Simulation summary

The P_Si defect in beta-Si3N4 (P6_3/m) (q = +1, point group Cs) was studied in r²SCAN, where its mean distance from P to 4 N neighbours (for the defect's P) equals 1.660 Å and its net spin moment equals 0 μB.